Calculated properties

Na<sub>4</sub>AgCl<sub>5</sub> (Immm), -1.5% uniaxial strain along [010] / PET-OMat-S (machine-learned potential) / atomic volume: 22.7 Å³/atom
GeTiO4 (P-421m), -1.6% biaxial strain in the (001) plane / DFT (PBE) / CBM effective mass: 1.46 mₑ
ordered Sn<sub>0.75</sub>Ge<sub>0.25</sub>Te (R3m), -2.4% biaxial strain in the (10-10) plane / DFT (PBEsol) / E(ε) − E(0): 7.397 meV atom⁻¹ / avg. in-plane stress (+ = tension): -1.688 GPa
CoCu (P6<sub>3</sub>/mmc) / DFT (PBEsol) / ΔH<sub>f</sub>: 0.15 eV atom⁻¹
ordered Cd<sub>0.5</sub>Hg<sub>0.5</sub>Se (P3m1), +2.4% uniaxial strain along [1-100] / DFT (PBE) / E(ε) − E(0): 1.942 meV atom⁻¹ / σ<sub>uniaxial</sub> (tensile > 0): 0.946 GPa
TaNb<sub>2</sub>P<sub>3</sub> (I4/mmm), at 12 GPa / CHGNet 0.3.0 (machine-learned potential) / atomic volume: 15.0 Å³/atom
ScTiN<sub>2</sub> (Pmmn) / r2SCAN meta-GGA / D(E) averaged from about 0.2 eV below to about 0.2 eV above E<sub>F</sub>: 0.307 states/eV per atom
Mg3ZnSe4 (P-43m) / PET-OMat-S (machine-learned potential) / atomic volume: 26.1 Å³/atom
ordered Mg<sub>0.5</sub>Cd<sub>0.5</sub>Cl<sub>2</sub> (P2/m) / PBE+D3(BJ) (remark: doubtful) / hole effective mass m<sub>h</sub>* harmonically averaged over directions: 1.957 mₑ
W3MoSe8 (Imm2), -0.75% biaxial strain in the (010) plane / GFN1-xTB (tight binding) (remark: doubtful) / CBM effective mass: 0.65 mₑ
wurtzite GaSb, -1.5% uniaxial strain along [0001] / vdW-DF-cx / atomic volume: 29.3 Å³/atom
TiO<sub>2</sub> (P4<sub>2</sub>/nmc) / DFT (PBEsol) / computed bandgap energy: 2.48 eV; vs expt.: TiO2 (anatase, I41/amd): band gap 3.2 eV (bulk)
MoIr (Pm-3m) / rSCAN / ΔH<sub>f</sub>: 0.34 eV atom⁻¹
ZrO<sub>2</sub> (Fm-3m), on the lattice of CeO2 / DFT (PBE) / lowest optical-branch frequency at the BZ center (negative for an imaginary mode): -174.8 1/cm
Cr<sub>2</sub>Cu<sub>2</sub>C (P4/mmm) / r2SCAN meta-GGA (remark: not the ground state; doubtful: the run may have ended in a false, metastable or unconverged electronic or spin state) / magnetic moment per atom: 1.33 Bohr magnetons per atom
Rh5B4 (P63/mmc), +2.4% biaxial strain in the (10-10) plane, other dimensions held / DFT (PBEsol) / E(ε) − E(0): 21.30 meV atom⁻¹ / avg. in-plane stress (+ = tension): 12.65 GPa
NaCuCl<sub>2</sub> (P3m1) / DFT (PBE) / cell length a: 4.056 Å / cell length c: 6.838 Å / crystal density: 2.684 g/cc / mean nearest-neighbor separation: 2.433 Å
PbReS<sub>2</sub>Se<sub>2</sub> (P3m1), at 1.5 GPa / rev-vdW-DF2 / computed bandgap energy: 0.00 eV
ordered MnGa<sub>0.5</sub>Al<sub>0.5</sub> (Pmmm) / r2SCAN meta-GGA / computed bandgap energy: 0.00 eV
SiZr2GeO8 (Pmm2) / SCAN / computed bandgap energy: 2.20 eV
W<sub>2</sub>CSi (R-3m) / r2SCAN meta-GGA / ΔH<sub>f</sub>: 0.14 eV atom⁻¹
ordered PbS<sub>0.25</sub>Se<sub>0.75</sub> (Imma) / PET-OMAD-S (machine-learned potential) / bulk modulus B<sub>0</sub>: 49 GPa
Rb3CuO2 (R-3c), +0.75% shear strain between [0001] and [11-20] / PET-OMAD-S (machine-learned potential) / E(ε) − E(0): 0.044 meV atom⁻¹ / shear stress σ<sub>s</sub>: 0.080 GPa
willemite-II Si<sub>3</sub>N<sub>4</sub> / DFT (PBE) (remark: doubtful: it includes the strain energy of another functional's geometry) / total energy with respect to the P63/m structure: 97.08 meV atom⁻¹
Mn<sub>2</sub>As<sub>3</sub>O<sub>10</sub> (P2<sub>1</sub>/m) / PBE+U / ΔH<sub>f</sub>: -1.77 eV atom⁻¹
CSi3O8 (P3m1) / MACE-MPA-0+D3(BJ) (machine-learned potential) (remark: without LO-TO splitting) / highest phonon wavenumber at q = 0 (without LO–TO splitting): 1343 1/cm
NaScZn<sub>4</sub>As<sub>4</sub> (P2/m) / r2SCAN meta-GGA / bulk modulus B<sub>0</sub>: 67 GPa
SnGeO4, sheet, +0.8% uniaxial strain along a shortest lattice vector / DFT (PBEsol) / IP: 8.43 eV
Li<sub>6</sub>CoPb<sub>2</sub> (P-62m) / DFT (PBEsol) / crystal density: 5.285 g/cc / mean nearest-neighbor separation: 2.736 Å / cell length a: 7.975 Å / cell length c: 2.938 Å / mean bond length between the Pb site and its 11 nearest neighbours: 2.967 Å
RuPd<sub>2</sub>NiGe<sub>2</sub> (P-4m2) / DFT (PBE) / D(E) averaged from about 0.2 eV below to about 0.2 eV above E<sub>F</sub>: 0.788 states/eV per atom
ordered GaP<sub>0.25</sub>As<sub>0.75</sub> (Amm2), -1.5% biaxial strain in the (001) plane / DFT (PBEsol) / CBM effective mass: 0.05 mₑ; vs expt.: GaP0.25As0.75 (alloy, F-43m): electron mass 0.15 m_e (5.7e+18 carriers per cm³, 300 K, n-type, reflectivity and Faraday rotation)
KNa<sub>2</sub>Cl<sub>3</sub> (Immm), +3% uniaxial strain along [100], other dimensions held / HSEsol / computed smallest valence-to-conduction band gap at the same k-point: 6.170 eV